Task: estimate the r²SCAN result for zirconium substituted for copper at the (112)[1-10] symmetrical tilt grain boundary in theta-CuAl$_2$ (solute coverage of one atom per 0.83 nm²) (remark: not checked against measurements).
Answer: E$_{seg}$ at the most stable segregation site, relative to a substitutional site in bulk CuAl$_2$ (negative if bound) -2.01 eV

Task: estimate the r²SCAN result for Mn substituting for Al at the coincidence interface of Al-terminated θ-CuAl2(001) with O-terminated α-quartz SiO2(0001) (substituting on the most open Al site, one solute atom per 1.08 nm², matched at 3:5 surface cells, rotated by 15°, SiO2 strained by 3.5% and -0.4%) (remark: not checked against measurements; an idealized interface, with no sites tried inside the SiO2; the partner has distorted).
Answer: energy change on moving the solute from a substitutional site in bulk CuAl$_2$ to the segregation site 0.09 eV